- Hf3ZrO8 [Amm2]: HSE06@PBE theoretical energy band gap 6.38 eV
- ZrSnSe3Te, freestanding sheet: HSE06 hybrid DFT theoretical energy band gap 0.00 eV